Q: What does HSE06 hybrid DFT give for a (10-10)-oriented Co3Zr2Hf surface (P-3m1) (7.7 Å film) (remark: doubtful: it includes the strain energy of another functional's geometry)?
A: The surface energy σ is 2.50 J/m2.

Task: estimate the MS0 result for a (11-20)-oriented SnCdPbS3 surface (P3m1) (6.0 Å film) (remark: doubtful: it includes the strain energy of another functional's geometry).
Answer: surface energy σ 0.37 J/m2

Task: estimate the r2SCAN meta-GGA result for the (010) face of strontium metasilicate (SrSiO3) (Pna21) (5.6 Å film).
Answer: surface energy σ 0.63 J/m2

Q: What does r²SCAN+SOC give for a (11-20)-oriented CuPd2Mg6 surface (P-3m1) (4.6 Å film) (remark: doubtful: it includes the strain energy of another functional's geometry)?
A: The surface energy σ is 0.84 J/m2.

Task: estimate the mBEEF result for the (110) surface of MgLa3Al2 (P4/mmm) (7.9 Å film) (remark: doubtful: it includes the strain energy of another functional's geometry).
Answer: surface energy σ 0.84 J/m2

Task: estimate the SevenNet-l3i5 (machine-learned potential) result for a (11-20)-oriented BiSnIn2Au surface (P3m1) (4.5 Å film) (remark: doubtful).
Answer: surface energy σ 0.28 J/m2

Task: estimate the MS-PBEl result for a (11-20)-oriented HgBeS2 surface (R3m) (9.3 Å film) (remark: doubtful: it includes the strain energy of another functional's geometry).
Answer: surface energy σ -0.04 J/m2

Task: estimate the DFT (PBEsol) result for a (100)-oriented ordered Cd0.5Hg0.5S surface (Pna21) (3.6 Å film).
Answer: surface energy σ 0.24 J/m2

Task: estimate the HSE06 hybrid DFT result for a (11-20)-oriented LaK3Br6 surface (R-3) (4.1 Å film).
Answer: surface energy σ 0.22 J/m2

Q: What does HSE06 hybrid DFT give for a (010)-oriented CuGe2As3 surface (Cc) (11.9 Å film)?
A: The surface energy σ is 0.67 J/m2.

Task: estimate the r²SCAN+D3(BJ)-ATM result for the (001) surface of Sr2ZnO3 (C2/c) (17.7 Å film).
Answer: surface energy σ 1.24 J/m2

Q: What does TM give for a (100)-oriented PdCoP surface (P4/nmm) (5.3 Å film) (remark: doubtful: it includes the strain energy of another functional's geometry)?
A: The surface energy σ is 2.12 J/m2.

Q: What does r²SCAN+SOC give for a (010)-oriented Ga2PdLaSi surface (Imm2) (12.6 Å film)?
A: The surface energy σ is 1.17 J/m2.

Task: estimate the r2SCAN meta-GGA result for a (11-20)-oriented LiRbGeF6 surface (P312) (5.2 Å film).
Answer: surface energy σ 0.30 J/m2

Q: What does DFT (PBEsol) give for a (10-11)-oriented Sn2In6Mg surface (P-3m1) (8.2 Å film)?
A: The surface energy σ is 0.48 J/m2.

Task: estimate the MACE-MPA-0 (machine-learned potential) result for the (001) surface of Gd2SCl4 (C2/c) (10.3 Å film).
Answer: surface energy σ 0.51 J/m2